- monoclinic ordered W₀.₅Mo₀.₅S₂ (space group Pm, No. 6), isolated sheet, 2 layers: HSE06@PBE (remark: doubtful) conduction band minimum below the vacuum level 3.76 eV